{"formula": "cubic rocksalt (B1) AlN with 8.33% chromium substitution on the cation sublattice", "case": "stress-free, one quasi-random Al44Cr4N48 cell", "xc": "HSE06 on r²SCAN+rVV10 geometries", "remark": "the same calculation in r2SCAN+rVV10 missed its lab check; an electronic state is unsure", "energy relative to the wurtzite phase [meV per formula unit]": 136.4}
{"formula": "Al0.83Sc0.17N in the layered hexagonal phase constrained flat, with anion-site O at 12.5% and compensating cation vacancies at 4.17% of cation sites", "case": "stress-free, one quasi-random Al38Sc8N42O6 cell", "xc": "PBEsol", "remark": "not checked against measurements", "energy relative to the wurtzite phase [meV per formula unit]": 90.6}
{"formula": "zinc blende AlN doped with 50% Y on the cation sites", "case": "stress-free, one quasi-random Al24Y24N48 cell", "xc": "HSE06 on r²SCAN+rVV10 geometries", "remark": "not checked against measurements", "energy relative to the wurtzite phase [meV per formula unit]": 169.8}
{"formula": "Ca+Ta co-substituted rocksalt GaN (cation-site fractions: 8.33% Ca, 4.17% Ta)", "case": "stress-free, one quasi-random Ga42Ca4Ta2N48 cell", "xc": "r²SCAN+rVV10", "remark": "this method missed its lab check", "energy relative to the wurtzite phase [meV per formula unit]": 680.1}
{"formula": "rock salt Al0.67Sc0.33N with Ti on 6.25% of the cation sites and compensating vacancies on 2.08% of the cation sites", "case": "stress-free, one quasi-random Al28Sc16Ti3N48 cell", "xc": "HSE06 on r²SCAN+rVV10 geometries", "remark": "the same calculation in r2SCAN+rVV10 missed its lab check", "energy relative to the wurtzite phase [meV per formula unit]": 56.4}
{"formula": "zinc blende Al0.83Sc0.17N with In on 4.17% of the cation sites", "case": "stress-free, one quasi-random Al38Sc8In2N48 cell", "xc": "r²SCAN+rVV10", "remark": "not checked against measurements", "energy relative to the wurtzite phase [meV per formula unit]": 69.3}
{"formula": "zinc blende AlN with Zn on 25% of the cation sites and V on 12.5% of the cation sites", "case": "stress-free, one quasi-random Al30Zn12V6N48 cell", "xc": "r2SCAN", "remark": "not checked against measurements", "energy relative to the wurtzite phase [meV per formula unit]": 35.4}
{"formula": "zinc blende AlN co-doped with 12.5% Mg and 12.5% Hf on the cation sites", "case": "stress-free, one quasi-random Al36Mg6Hf6N48 cell", "xc": "r2SCAN", "remark": "not checked against measurements", "energy relative to the wurtzite phase [meV per formula unit]": 51.7}